DFT results

orthorhombic perovskite scandium orthoaluminate; r2SCAN's bands and phonons, by Fröhlich's formula; Fröhlich coupling α of the more strongly coupled carrier, with r2SCAN's phonons 5.1
SrSi$_{7}$P$_{10}$ (P1); r2SCAN's bands and phonons, by Fröhlich's formula; Fröhlich coupling α of the more strongly coupled carrier, with r2SCAN's phonons 1.5